| formula | space group | case | experiment | theory | remark | result |
|---|---|---|---|---|---|---|
| single oxygen vacancy near the interface between (100)-oriented orthorhombic Hf0.5Zr0.5O2 and the amorphous SiO2 beneath it | - | 0.3 Å into the orthorhombic Hf0.5Zr0.5O2 from interface 1, at a site bonded to 1 Hf + 1 Si + 1 Zr | - | HSE | one site in one model; this method missed its lab check; includes rebonding | vertical level above valence band of orthorhombic Hf0.5Zr0.5O2 (charge 0 to -1) 5.80 eV; ionic relaxation energy in charge state -1 after a vertical transition from charge state 0 0.78 eV; vertical level above valence band of orthorhombic Hf0.5Zr0.5O2 (charge -1 to 0) 3.16 eV; ionic relaxation energy in charge state 0 after a vertical transition from charge state -1 1.86 eV; mass-weighted displacement ΔQ between charge states 0 and -1 6.1 amu^½ Å |
| elementary step CH3Br* + * → CH3* + Br* on tetragonal WSi2(112) with Si termination | - | - | - | optB88-vdW//rev-vdW-DF2 | not checked against measurements | energy of reaction with all species adsorbed separately -2.39 eV |
| otherwise H-covered Si(001)-2×1 | - | band of the Ge-Si stretch of SiH3 bonded to Ge (one mode per cell) at the reacting site after the step SiH4(g) → SiH3* + H* (at the two atoms of one dimer (bare Ge and bare Ge)), 2.4 nm² cell | - | GGA-PBEsol | not checked against measurements; the product may have lower forms; rough, from few k-points | absolute IR intensity A per cell (E ∥ surface, both directions summed) 0.0 km/mol |
| rock-salt HfC | Fm-3m | - | formation enthalpy = -226 kJ/mol (298 K) | optB88-vdW//rev-vdW-DF2 | not checked against measurements | E_form -1.02 eV atom⁻¹ |
| amorphous multicomponent oxide with In, Ga and Zn cations in a mole ratio of 2:2:1 | - | In atom (bonded to 6 O; to 5 O without the defect; 2.62 Å from the defect) at interstitial H (charge -1; as a hydroxyl; nearest metals In at 2.6 Å, In at 2.6 Å, In at 2.8 Å, Zn at 3.1 Å and In at 3.2 Å) | - | HSE06 on r²SCAN geometries | such values missed their lab check, which had only other elements; a learned potential made the glass; metals trap two of the electrons, and in HSE06 such forms are almost never as stable as charge +1; includes a lasting rearrangement of the glass | QCC C_Q for In-115 119 MHz |
| otherwise H-covered Si(001)-2×1 | - | reaction Si3H8(g) → Si2H5* + SiH3* (dissociative adsorption) at the two atoms of one dimer (bare Ge and bare Ge), 2.36 nm² cell | - | r²SCAN+rVV10 | - | ΔE_ZPE of the intrinsic activation barrier (adsorbed state → TS) 0.03 eV; ΔE_ZPE of the TS with respect to the separated reactants 0.04 eV; ZPE correction to the adsorption energy of the unreacted adsorbed state 0.01 eV; zero-point vibrational energy (ZPVE) correction to the reaction energy of the product relative to the separated reactants 0.04 eV |
| bixbyite In2O3 | Ia-3 | Cr on In's site, charge +1, spin 1, on the In site with 6 O at a mean 2.19 Å, about C2 symmetry, nucleus: In with 6 O at 2.13 to 2.26 Å, 3.33 Å from the atom with the most spin, mean of 2 alike | - | DD-PBE0 on HSE06 geometries | the isotropic part lacks core polarization | isotropic hyperfine coupling constant a_iso for ¹¹⁵In 45.2 MHz; anisotropic ¹¹⁵In hyperfine interaction constant b (A∥ = a + 2b) 1.74 MHz |
| C49 TiSi2 | Cmcm | - | - | HSE | not checked against measurements | G/A (ballistic) across (111) 0.366 ×10¹⁵ S/m²; average Sharvin conductance per unit area over all plane orientations 0.321 ×10¹⁵ S/m² |
| amorphous InGaZnO4 (cooled at 3 K/ps) | - | Zn atom (bonded to 4 O; 3.55 Å from the defect) at an O vacancy (charge 0; the missing O was bonded to 2 Ga and 1 Zn; nearest metals Ga at 1.4 Å, Zn at 1.4 Å, Ga at 2.1 Å, Zn at 3.5 Å and Zn at 3.6 Å) | - | HSE06 on r²SCAN geometries | such values missed their lab check; a learned potential made the glass | ⁶⁷Zn quadrupole coupling constant (C_Q) 27.0 MHz |
| RhAl(110) slab with one C atom substituted at the Rh site 2.3 Å below its Al/Rh-terminated surface | - | structural relaxation displaces carbon from the site | - | RPBE on rescaled rev-vdW-DF2 geometries | the same calculation in rev-vdW-DF2 missed its lab check on pure metals; metastable, as the impurity lies over 1 eV lower away from the site | E_sub (C from CH4(g) − 2 H2(g), Rh to Rh(s)) 6.51 eV; segregation energy ΔE_seg referenced to a like site 4.3 Å beneath the surface (negative values favour this site) -0.35 eV |
| Si3N4 on the polar faces of Al0.25Ga0.75N | - | Si atom (bonded to 4 N at 1.65 to 1.77 Å; 3.1 Å from the defect's centre; 2.8 Å into the amorphous Si3N4 from the interface at the metal face (0001) of Al0.25Ga0.75N) at interstitial H (charge +1; 1.5 Å into the amorphous Si3N4 from the interface at the metal face (0001) of Al0.25Ga0.75N) in a stack | - | HSE06 ΔSCF | atoms' shifts narrowly missed their lab check; one small model of the interface; the frozen core made Si's shifts 12% too large in test molecules | Si 2p BE shift (reference: mean peak position inside the amorphous Si3N4, defect absent) -0.35 eV |
| abstraction reaction Si2H6 + Br → SiH3SiH2 + HBr in the gas phase | - | - | - | ωB97X-D3(BJ) | - | d(Br–H) of the new bond in the second product 1.42 Å; Mayer's bond order for the new bromine-hydrogen bond in the second-listed product 0.99; q_Hirshfeld(Br) in product 2 -0.10 e |
| the reaction OBO* → BO* + O* on Mo(110) | - | - | - | r²SCAN+rVV10//rev-vdW-DF2 | not checked against measurements | energy of reaction with all species adsorbed separately -0.63 eV |
| amorphous In-Ga-Zn oxide (In:Ga:Zn = 2:3:1) | - | O atom (bonded to 1 In and 2 Ga at 1.83 to 2.09 Å), defect-free, quenched sample 1 | - | HSE06 on r²SCAN geometries | such values missed their lab check; a learned potential made the glass | C_Q (e²qQ/h) of ¹⁷O 4.71 MHz |
| O-substituted InAs (F-43m, 3.7% O occupancy on the As site, 6.6×10²⁰ cm⁻³) | - | neutral dopants in a periodic supercell, lattice constants fixed at the undoped r2SCAN+rVV10 values, without SOC | - | TASK on r²SCAN geometries | not checked against measurements | calculated Eg (undoped host) 0.674 eV |
| dried amorphous SiO2 surface with strained, exposed Si and a free OH density of 1.4 nm⁻² | - | N atom (bonded to 3 H, and to Si of the surface) of intact adsorbed NH3, adsorbed at a surface density of 0.69 × 10¹⁴ per cm² | - | r²SCAN ΔSCF on r²SCAN+rVV10 geometries | not checked against measurements; one small patch, and a learned potential made the glass; the surface is metastable, as it has a lower form | N 1s binding energy shift relative to N bonded to 3 H in gas-phase NH3 2.89 eV; initial-state term of ΔEB(N 1s) relative to N attached to 3 H in NH3 gas 4.06 eV; electronic relaxation part of the nitrogen 1s XPS shift, referenced to N attached to 3 H in NH3 vapour -1.17 eV |
| amorphous multicomponent oxide with In, Ga and Zn cations in a mole ratio of 2:1:2 | - | 12 O atoms (those within 4 Å of the defect) at an O vacancy (charge +2; the missing O was bonded to 2 In, 1 Ga and 1 Zn; nearest metals Zn at 2.0 Å, Ga at 2.4 Å, In at 2.4 Å, In at 2.4 Å and Zn at 3.2 Å) | - | r²SCAN | not checked against measurements; a learned potential made the glass; includes a lasting rearrangement of the glass; without the cell's charged background, about 0.2 eV higher per unit of positive charge | average initial-state O 1s BE shift vs. the same atoms in the defect-free cell 0.22 eV |
| gas-phase reaction MoCl5 + cyclo[OSiH2OSiH2OSiH2OSiH2] → Mo(OSiH2OSiH2OSiH2OSiH2Cl)Cl4 | - | second reactant: a molecular model of a siloxane ring of four Si; surface modeled: silica | - | ωB97M-V//ωB97X-D3(BJ) | not checked against measurements | Δ‡H at 298 K (doublet PES, referenced to separated reactants) 38.3 kJ/mol |
| the reaction MoO2(NH2)Cl2* → MoO2Cl2* + NH2* on Mo/N-terminated β-Mo2N(001) | - | - | - | harmonic transition-state theory on r²SCAN+rVV10//rev-vdW-DF2 | the same calculation in rev-vdW-DF2 missed its lab check on barriers | lg(k_fwd/s⁻¹) at 200 °C 7.5; lg(k_fwd/s⁻¹) at 300 °C 8.4; lg(k_fwd/s⁻¹) at 400 °C 9.1; log10 of the backward rate constant in site⁻¹ s⁻¹ at 300 °C and unit coverages 2.5 |
| surface reaction H2_ads + Cl_ads → HCl_ads + H_ads on Ru(0001) | - | - | - | RPBE//rev-vdW-DF2 | not checked against measurements | energy of reaction with all species adsorbed separately 1.13 eV |
| a parallel bilayer of HfS2 sliding from AbC AbC to AbC BcA stacking | - | sites lettered from the bottom, anions in capitals | - | optB86b-vdW | not checked against measurements | lattice parameter fixed to that of the isolated monolayer 3.612 Å |
| tetragonal Hf0.5Zr0.5O2:In,Nb (P42/nmc, 12.5% In and 12.5% Nb relative to all cations) | - | cell and ions relaxed to zero stress, single Hf12Zr12In4Nb4O64 SQS cell | - | r²SCAN+rVV10 | - | ECN of Nb 5.0; average length of bonds to Nb 1.961 Å; ECN of O 3.0; average length of bonds to O 2.111 Å |
| diffusion of the Ru self-interstitial along the Σ7 (321)[-111] symmetric tilt grain boundary in CsCl-type RuAl | - | - | - | RPBE | not checked against measurements | [-111] migration barrier 0.36 eV |
| the aqueous reaction HF + In(OH)2(PH2)(H2O) → PH3 + InF(OH)2(H2O) | - | undissociated molecules at 1 mol/L in pure water, no explicit solvent | - | ωB97M-V/SMD//B3LYP-D4 | checked against only a few measurements; the continuum hydrates HF too weakly | ΔG at 25 °C -19.4 kJ/mol; change in electronic energy on reaction -11.1 kJ/mol |
| polar orthorhombic (Pca21) Hf0.5Zr0.5O2 with Be on 6.25% of the cation sites and compensating vacancies on 3.12% of the O sites | - | stress-free, one quasi-random Hf15Zr15Be2O62 cell | - | HSE | not checked against measurements | calculated energy band gap (counting any defect levels) 5.61 eV |
| zinc-blende GaAs | F-43m | Mo on Ga's site, charge +1, 2 unpaired electrons, no free-carrier scattering, 1e20 defects/cm³ | - | HSE06 (partly with r²SCAN force constants) + T-matrix and Boltzmann transport | the same calculation in r2SCAN missed its lab check on dopants that give free carriers; the defect's scattering is probably a little low; leaves out scattering by the defect's spin or reorientation; from a small supercell, whose images affect the defect strongly | κL at 200 K 48.0 W/mK; κL at 400 K 25.6 W/mK; κL at 600 K 17.3 W/mK |
| amorphous In-Ga oxide (In:Ga = 3:1) | - | In atom (bonded to 5 O at 2.08 to 2.24 Å), defect-free, quenched sample 1 | - | r²SCAN with semicore states | such values missed their lab check, which had only other elements; a learned potential made the glass | QCC C_Q for In-115 -256 MHz |
| single oxygen vacancy near the interface between (100)-oriented orthorhombic Hf0.5Zr0.5O2 and the amorphous Al2O3 beneath it | - | site with 2 Al, 1 Hf and 1 Zr neighbors in amorphous Al2O3, 0.0 Å away from interface 1 | - | HSE | one site in one model | total spin magnetisation in charge state +2 0.00 μB; minimum aluminum–aluminum separation across the vacancy in the +2 charge state 3.05 Å |
| C11b-MoSi2(110)/Cl (11.3 nm⁻²)/C11b-MoSi2(110) stack | - | bottom layer named first, in-plane close-packed directions parallel | - | GGA-PBEsol | the same calculation in r2SCAN missed its lab check; an idealized interface; the parted faces rebuild | work of separation W_sep at the weakest plane 0.15 J m-2 |
| 3C-carborundum | F-43m, #216 | nickel substitutional on silicon, 1×10²⁰ cm⁻³ of defects in the +2 charge state, neglecting phonon-carrier scattering | - | HSE06 (partly with r²SCAN force constants) + T-matrix and Boltzmann transport | the same calculation in r2SCAN missed its lab check on dopants that give free carriers; the defect's scattering is probably a little low; may not be converged in the phonon mesh; from a small supercell, whose images affect the defect strongly | lattice thermal conductivity κL at room temperature for a boundary mean free path of 20 nm 29.6 W/mK; lattice thermal conductivity κL at room temperature for a boundary mean free path of 100 nm 63.9 W/mK; lattice thermal conductivity κL at room temperature for a boundary mean free path of 1000 nm 115 W/mK |
| Al8Mo3 | C2/m | randomly placed Al vacancies, 6.1 per 100 lattice sites, or 8% of the Al sites | - | r²SCAN on PBEsol geometries | - | density of states at the Fermi level 0.28 states/(eV atom) |
| gas-phase dissociative ionization e⁻ + ZrCp(OH)2 → Zr(OH)2⁺ + Cp + 2 e⁻ | - | - | - | r²SCAN-D4//ωB97X-D3(BJ) | not checked against measurements | thermodynamic energy threshold E_thr at 0 K 10.53 eV |